Simulation summary

| Compound | System | Functional | Remark | Result |
|---|---|---|---|---|
| WCl5 adsorbed on fluorinated rutile SnO2(110), with 4.7 terminal F and 4.7 bridging F per nm² | coverage 0.78 per nm², intact | r2SCAN+rVV10 | a self-trapped state could be lower; the gap nearly closes, so it's sensitive to the cell and method | shortest bond from adsorbate W to surface F 2.06 Å; largest change in W-Cl bond length on adsorption -0.045 Å |
| Sb₂Te₃ | PKA on the Te sublattice, tetradymite, 140-atom cell, T = 0 K, lattice relaxed with r2SCAN+rVV10, knock-on atom with 3 Sb neighbours, direction about 3° from pointing straight away from one of them, 86° from pointing straight at a bonded neighbour, 122° to the c axis, 1.2 Å miss distance from the Te atom 3.7 Å ahead, one MD trajectory, recoil energy 11.9 eV | r2SCAN | not checked against measurements | potential energy over the perfect crystal's (at the trajectory's highest frame) 9.24 eV |
| cleavage of the Si–O bond in the Ti silicate model cluster SiF₃-OTi(OH)₃ by aqueous HF in the presence of H₃O⁺ | associative mechanism, not the lowest pathway located, 3 additional explicit waters, preformed etchant complex at 1 mol/L | r2SCAN-D4/SMD//B3LYP-D4 | this method missed its lab check; the metal has fewer neighbors than in many solids, so may react far more easily than its film; the metal may hold too few waters; forms with a further bridge, which can be much lower, were left out | Gibbs energy barrier at 25 °C (largest rise from the reactants or any minimum reached first) 43.4 kJ/mol |
| rhombohedral AlLaO₃ | vanadium at the Al position, most favourable atomic arrangement for each defect charge | HSE06 | rough, as the host's stress is far from linear; the supercell may bias an open shell's anisotropy; not checked against measurements | transition level above the valence band top at a hydrostatic volume change of -1.5% (+2/+1) 1.630 eV; transition level above the valence band top at a hydrostatic volume change of +1.5% (+2/+1) 1.591 eV; transition level above the valence band top at +2% biaxial strain in the (001) plane (+2/+1) 1.464 eV; transition level above the valence band top at -1% strain under uniaxial stress along [100] in the most favourable orientation (+2/+1) 1.527 eV; transition level above the valence band top at +1% strain under uniaxial stress along [100] in the most favourable orientation (+2/+1) 1.555 eV |
| amorphous Ga2O3 | O atom (bonded to 3 Ga at 1.83 to 1.91 Å) (the 5th highest in coupling of 5 such), defect-free, quenched sample 5 | LAK on r2SCAN geometries | such values missed their lab check; a learned potential made the glass | quadrupole coupling C_Q of ¹⁷O 5.32 MHz |
| gallium zinc oxide (amorphous, 1 Ga per 2 Zn) | metal with the most spin at an O vacancy (charge +1) | LAK on r2SCAN geometries | not checked against measurements; a learned potential made the glass; the isotropic part lacks core polarization; such forms are almost never the stable ones; some sites may ionize in a larger cell | isotropic ⁶⁹Ga hyperfine coupling (mean over 21 sites where that is Ga) 1766 MHz; isotropic ⁶⁹Ga hyperfine coupling (lowest of 21 sites where that is Ga) 788 MHz; isotropic ⁶⁹Ga hyperfine coupling (highest of 21 sites where that is Ga) 3832 MHz; scatter (1σ) of the isotropic ⁶⁹Ga hyperfine coupling (over 21 sites where that is Ga) 702 MHz; isotropic ⁶⁹Ga hyperfine coupling (mean over the 16 sites where it's bonded to 3 O) 1740 MHz |
| a-InGaZnO (In:Ga:Zn = 4:1:1) | In atom (bonded to 4 O at 2.03 to 2.10 Å), defect-free, melt-quenched sample 7 | r2SCAN with semicore states | such values missed their lab check, which had only other elements; a learned potential made the glass | quadrupole coupling C_Q of ¹¹⁵In 215 MHz |
| reactant complex of the gas-phase abstraction Rh(Me-amd)(CO)2 + CH3 → Rh(CH3NC(CH3)NCH2)(CO)2 + CH4 | doublet; Me-amd: N,N'-dimethylacetamidinate | r2SCAN-D4//ωB97X-D3(BJ) | not checked against measurements | enthalpy at 298 K relative to the separated reactants 0.2 kJ/mol |
| amorphous SiO₂ (low density) | reaction Si-O + HCl → Si-Cl + H-O of one molecule with one Si-O bond, scission of one 1.64 Å bond chosen for its low-energy product, with 4 O around the attacked silicon and 2 Si subtending 134° at the leaving oxygen | transition-state theory on r2SCAN+rVV10 | not checked against measurements; the glass is a bond-switching model; rough, as the saddle's unstable mode wasn't resolved; no tunnelling or back reaction | log10 of the prefactor in s⁻¹ (including the zero-point term, 900 °C) 10.5 |
| a-InGaZnO (In:Ga:Zn = 1:3:6) | O atom (bonded to 1 Ga and 2 Zn at 1.80 to 1.92 Å), defect-free, melt-quenched sample 6 | LAK on r2SCAN geometries | such values missed their lab check; a learned potential made the glass | quadrupole coupling C_Q of ¹⁷O 4.81 MHz |
| amorphous In-Ga-Zn oxide (In:Ga:Zn = 1:4:1) | O atom (bonded to 2 In, 1 Ga and 1 Zn; to 1 In, 1 Ga and 1 Zn without the defect; 2.54 Å from the defect) at an O vacancy with one H 2.0 Å away (charge -1; as H on metal; the missing O was bonded to 1 In and 2 Ga; the metals nearest to the vacant site are Ga at 1.5 Å, In at 1.6 Å, Ga at 2.3 Å, Ga at 3.3 Å and Zn at 3.6 Å) | r2SCAN | such values missed their lab check; a learned potential made the glass; metals trap two of the electrons, and in HSE06 such forms are almost never as stable as charge +1 | quadrupole coupling C_Q of ¹⁷O -3.99 MHz; field-gradient asymmetry η 0.64 |
| one Sn adatom on H/Si(100)-(2×1) with H–Si–Si–H dimers | adsorption only, no surface reaction | rev-vdW-DF2 | the same calculation in r2SCAN+rVV10 missed its lab check; the intact adatom is only metastable; the program warned about an electronic state | binding energy against the free atom (positive if bound) 1.14 eV |
| the reaction HCl* → Cl* + H* on Ru/Si-terminated CsCl-type RuSi(110) precovered with 3.1 Cl per nm² | 0.97 nm² cell | harmonic transition-state theory on r2SCAN+rVV10//rev-vdW-DF2 | the same calculation in rev-vdW-DF2 missed its lab check on clean surfaces' barriers; any barrier to entering the layer is left out | log10 of the reaction probability per collision from the gas (300 °C, if the layer doesn't block it) -0.2 |
| gaseous ScCl3(py) | name: trichloro(pyridine)scandium | binary-encounter-Bethe (BEB) theory on Hartree-Fock orbitals with an ωB97M-V threshold | not checked against measurements | electron-impact ionization rate coefficient (Maxwellian electrons, kT = 2 eV) 4.2e-16 m³/s; electron-impact ionization rate coefficient (Maxwellian electrons, kT = 3 eV) 4.1e-15 m³/s; electron-impact ionization rate coefficient (Maxwellian electrons, kT = 5 eV) 2.9e-14 m³/s; electron-impact ionization rate coefficient (Maxwellian electrons, kT = 10 eV) 1.6e-13 m³/s |
| bimolecular gas-phase insertion step GeH₂ + NbF₅ → Nb(GeH₂F)F₄ | - | ωB97X-D3(BJ) | - | Nb-F distance (reacting bond in the first reactant) 1.87 Å; Nb-F Mayer bond order (reacting bond in the first reactant) 0.93; Hirshfeld charge on the Nb in the first reactant 1.16 e |
| (111) surface of iridium with 25% of its fcc hollows occupied by oxygen in a 2×2 superstructure | C atom (bonded to 2 H, N and C; C-N 1.47 Å, C-C 1.52 Å) of intact adsorbed SiH3(NEt2), θ = 0.98 nm⁻² | r2SCAN ΔSCF on r2SCAN+rVV10 geometries | its lab check passed, but had no case like this; at best metastable, as a reacted form is lower | core-level C 1s binding energy (from the Fermi level, calibrated to one measured line) 285.64 eV |
| reaction Co(tmeda)Cl* → Co(tmeda)* + Cl* on Co/Si-terminated CoSi2(110) | tmeda: tetramethylethylenediamine | RPBE//rev-vdW-DF2 | only an estimate, as no saddle converged | activation barrier from the adsorbed reactant 0.18 eV |
| bare Cu(111) | Al atom (bonded to 3 H and N, and to 3 Cu of the surface) of intact adsorbed AlH3(NMe3), coverage 1.14 per nm² | PBEsol ΔSCF on r2SCAN+rVV10 geometries | not checked against measurements; at best metastable, as a reacted form is lower | core-level Al 2p3/2 binding-energy shift (relative to Al bonded to 3 H and N in gaseous AlH3(NMe3), after adding the adsorbate-free surface's work function) -0.30 eV |
| Ca-doped InAs (F-43m, 6.25% of In sites substituted, 1.1×10²¹ cm⁻³) | regular array of uncharged dopant atoms, r2SCAN+rVV10-optimized cell of the undoped host, spin-orbit effects omitted | TASK on r2SCAN geometries | not checked against measurements | shift on doping of the lowest level into which the conduction band edge splits -2.246 eV; spectral weight of the lowest level into which the conduction band edge splits 9 %; shift on doping of the second-lowest level into which the conduction band edge splits 0.288 eV; spectral weight of the second-lowest level into which the conduction band edge splits 85 % |
| sinoite (N₂OSi₂) | (Hᵢ–V_O) defect complex, charge +1, atom: N with 3 Si at 1.69 to 1.75 Å, 2.6 Å from the defect | PBEsol ΔSCF on r2SCAN geometries | such values missed their lab check; the H fills the vacancy | core-level N 1s binding-energy shift (relative to the perfect crystal) 0.93 eV |
| a single S adatom on Rh(111) | - | RPBE | the same calculation in r2SCAN+rVV10 missed its lab check on barriers | hopping diffusion barrier in the easiest direction 0.472 eV |
| P21/c HfO₂ with 6.25% of the cations replaced by Si and 6.25% by Sn | fully relaxed, single Hf₂₈Si₂Sn₂O₆₄ SQS | r2SCAN+rVV10 | - | mean static permittivity (at fixed strain) 17.4; lowest principal static permittivity (at fixed strain) 14.5; middle principal static permittivity (at fixed strain) 17.4; highest principal static permittivity (at fixed strain) 20.4 |
| extra Sb atom in amorphous sp²-bonded BN | charge state +2, ground-state site in each structural model, averaged over models | r2SCAN | this method missed its lab check; the glass is a bond-switching model | distance from Sb to its nearest atom 2.10 Å |
| hydroxylated monoclinic ZrO2(-111), with 4.5 bridging OH per nm² | band of the Zr-O stretch of O bonded to Mo and three Zr (mixed with the Mo-O stretch of O bonded to Mo and three Zr; Zr-O stretch of O bonded to Mo and Zr; one mode per cell) at the reacting site after the step O-H* + MoO2Cl2 → O-MoO2Cl* + HCl, 1.3 nm² cell | PBEsol | the product may have lower forms | mean length of the stretching bonds 2.206 Å |
| F/NH-terminated β-Si₃N₄(0001) (6.0 F/nm², 6.0 NH/nm²) | ligand transfer F* + GeCl4 → Cl* + GeFCl3, which hands Cl to a top Si atom (originally bonded to 3 N and 1 F), periodic surface cell, 1.50 nm² in area | r2SCAN+rVV10 | - | length of the new Cl-Si bond in the product 2.07 Å |
| hydroxylated MgO(111) (13.1 bridging OH/nm²) | N atom (bonded to 2 C and Hf; accepting an H bond from O; one of 3 alike) of intact adsorbed Hf(NMe2)4, θ = 1.09 nm⁻² | HSE06 ΔSCF on r2SCAN+rVV10 geometries | its lab check passed, but had no case like this | core-level N 1s binding energy (from the vacuum level of the adsorbate-free surface, calibrated to one measured line) 401.14 eV |
| single Ta atom adsorbed on Hf(0001) | - | RPBE | the same calculation in r2SCAN+rVV10 missed its lab check on barriers; the slab's magnetism may be an artefact | hopping diffusion barrier in the easiest direction 0.033 eV |
| zinc-blende BN | zinc substituting for boron, charge +1, spin 1, about C3v symmetry, nucleus: N with 4 B at 1.55 to 1.57 Å, 2.38 Å from the atom with the most spin, mean of 3 alike | HSE06 | - | net p spin on the atom (in its PAW sphere) 0.032 electrons |
| the gas-phase dissociation BCpMe2 → BMe2 + Cp | - | ωB97M-V//ωB97X-D3(BJ) | not checked against measurements | bond dissociation energy at 0 K 3.69 eV |
| bare diamond(100), with symmetric dimers (2×1) | C atom (in CH3; bonded to 3 H, and to C of the surface) of reacted AlMe2Cl (split into CH2AlCl (on C), CH3 (on C) and H (on C)), θ = 0.99 nm⁻² | r2SCAN+rVV10 | other products may be lower | shortest bond length C-H 1.09 Å; longest bond length C-H 1.10 Å; bond length C-C (to the surface) 1.52 Å; height above the adsorbate-free surface's top heavy atom 1.5 Å |
| polar Pca2₁ ZrO₂ with anion-site N at 3.12% and charge-compensating O vacancies at 1.56% of the O sites | in its most stable orientation for a coherent match to the (001) plane of the polar polymorph under -2% biaxial strain, Zr₃₂O₆₁N₂ supercell | r2SCAN+rVV10 | - | mean Bader charge of Zr 2.67 e; mean Bader charge of O -1.35 e; mean Bader charge of N -1.69 e |
| the aqueous cleavage of the Si-N bond of Si(NHSiH3)2(OH)-NHSiH3 (a cluster model of silicon nitride) by acetic acid | 3 further explicit waters, etchant at 1 mol/L, associative path | LC-ωPBE-D3(BJ)/SMD//B3LYP-D4 | this method missed its lab check | Gibbs energy of the reactant complex relative to the separated reactants (25 °C) 21.7 kJ/mol; Gibbs energy of the first transition state relative to the separated reactants (Si-O forms, 25 °C) 56.8 kJ/mol; Gibbs energy of the intermediate relative to the separated reactants (adduct, 25 °C) 21.7 kJ/mol; Gibbs energy of the second transition state relative to the separated reactants (Si-N breaks, 25 °C) 39.5 kJ/mol; Gibbs energy of the product complex relative to the separated reactants (25 °C) 8.5 kJ/mol |